1. SiO₂ on Si(001), model 3, Si dangling bond (backed by three Si, a centre of the Pb family) with added Br near the interface, 0.9 angstroms inside the silicon from interface 1: HSE (remark: one site in one model; shallow levels aren't counted; a lower structure may be missing) equilibrium charge state for any Fermi level position in the Si gap 0.00 e
2. a Si dangling bond (backed by three Si) with added Cl near the interface of Si2N2O on Si(001), 1.0 Å into the Si from interface 2: HSE (remark: one site in one model; shallow levels aren't counted; a lower structure may be missing) equilibrium charge state for any Fermi level position in the Si gap 0.00 e
3. interstitial hydrogen near the HfO₂/Si(001) heterointerface, 0.7 Å into the amorphous HfO2 from interface 1, the upper (001) face of Si against HfO2, bonded to 1 O at charge +1, bonded to 1 Hf + 1 Si at charge -1: r²SCAN (remark: one site in one model; shallow levels aren't counted; its depth differs with its charge) equilibrium charge state for any Fermi level position in the Si gap 1 e
4. Zr on Si's site near the interface of Hf0.5Zr0.5O2/SiO2 on Si(001), 0.4 Å into a-SiO₂ from interface 3, where SiO₂ meets Hf₀.₅Zr₀.₅O₂ (second interface), site with 4 bonds to O: HSE (remark: one site in one model; shallow levels aren't counted) equilibrium charge state for any Fermi level position in the Si gap 0.00 e
5. N dangling bond (backed by three Si) with added F near the interface of Si3N4 on Si(111), distance from interface 1 into the amorphous Si₃N₄: 5.1 Å: HISS (remark: one site in one model; shallow levels aren't counted; a lower structure may be missing) equilibrium charge state for any Fermi level position in the Si gap 0.00 e